First-principles data

| Crystal | Space group | Theory | Computed minimum vertical gap between the valence and conduction bands [eV] |
|---|---|---|---|
| VK2S2F | P-3m1, trigonal | hybrid DFT (HSE06) | 2.16 |